NO on Ru(0001) with 9.8 preadsorbed CO per nm² (cell cross-section 1.02 nm^2) was studied in rev-vdW-DF2, where its shortest N-Ru distance (adsorbate N, surface Ru) equals 2.06 Å and its length of the N–O bond in the adsorbed state equals 1.21 Å.